{"compound": "2H-CuAlO2", "space_group": "P63/mmc", "system": "Pd substituting for Cu, 1 in 8", "method": "PBEsol+DMFT", "largest screened d-shell local moment in the paramagnetic phase [Bohr magnetons]": 0.068, "largest instantaneous d-shell magnetic moment [Bohr magnetons]": 0.562}
{"compound": "L10 NiPt", "space_group": "P4/mmm", "system": "Si_{Pt} center, 1 in every 16 substituted", "method": "PBEsol+DMFT", "largest screened d-shell local moment in the paramagnetic phase [Bohr magnetons]": 0.300, "largest instantaneous d-shell magnetic moment [Bohr magnetons]": 1.062}
{"compound": "Fe2Pt2PdMn3", "space_group": "C2/m", "method": "PBEsol+DMFT", "largest screened d-shell local moment in the paramagnetic phase [Bohr magnetons]": 3.616, "largest instantaneous d-shell magnetic moment [Bohr magnetons]": 3.763}
{"compound": "ordered Zr0.5Ti0.5TaN2", "space_group": "Pmm2", "system": "Hf_{Ti} center, 1 in every 4 substituted", "method": "PBEsol+DMFT", "largest screened d-shell local moment in the paramagnetic phase [Bohr magnetons]": 0.126, "largest instantaneous d-shell magnetic moment [Bohr magnetons]": 1.444}
{"compound": "ordered Hf0.75Zr0.25CoNiIn", "space_group": "P-43m", "method": "PBEsol+DMFT", "largest screened d-shell local moment in the paramagnetic phase [Bohr magnetons]": 0.665, "largest instantaneous d-shell magnetic moment [Bohr magnetons]": 1.503, "quasiparticle mass enhancement": 1.941}
{"compound": "CrIrGa2", "space_group": "Fm-3m", "system": "Co_{Ir} center, 1 in every 8 substituted", "method": "PBEsol+DMFT", "largest screened d-shell local moment in the paramagnetic phase [Bohr magnetons]": 3.268, "largest instantaneous d-shell magnetic moment [Bohr magnetons]": 3.538}
{"compound": "fct CoPt", "system": "Sc_{Pt} center, 1 in every 16 substituted", "method": "PBEsol+DMFT", "largest screened d-shell local moment in the paramagnetic phase [Bohr magnetons]": 1.204, "largest instantaneous d-shell magnetic moment [Bohr magnetons]": 1.772}
{"compound": "Mg2Ni3As", "space_group": "P63/mmc", "method": "PBEsol+DMFT", "largest screened d-shell local moment in the paramagnetic phase [Bohr magnetons]": 0.074, "largest instantaneous d-shell magnetic moment [Bohr magnetons]": 0.954}
{"compound": "BaCuNiP4", "space_group": "I-4m2", "method": "PBEsol+DMFT", "largest screened d-shell local moment in the paramagnetic phase [Bohr magnetons]": 0.041, "largest instantaneous d-shell magnetic moment [Bohr magnetons]": 0.957, "quasiparticle mass enhancement": 1.093}
{"compound": "HfFeNiSi2", "space_group": "I-4m2", "method": "PBEsol+DMFT", "largest screened d-shell local moment in the paramagnetic phase [Bohr magnetons]": 0.379, "largest instantaneous d-shell magnetic moment [Bohr magnetons]": 1.668, "quasiparticle mass enhancement": 1.367}
{"compound": "niobium monoxide", "space_group": "Pm-3m", "method": "PBEsol+DMFT", "largest screened d-shell local moment in the paramagnetic phase [Bohr magnetons]": 0.126, "largest instantaneous d-shell magnetic moment [Bohr magnetons]": 1.582, "quasiparticle mass enhancement": 1.128}
{"compound": "ordered RhPSe0.75S0.25", "space_group": "R3", "method": "PBEsol+DMFT", "largest screened d-shell local moment in the paramagnetic phase [Bohr magnetons]": 0.000, "largest instantaneous d-shell magnetic moment [Bohr magnetons]": 1.176}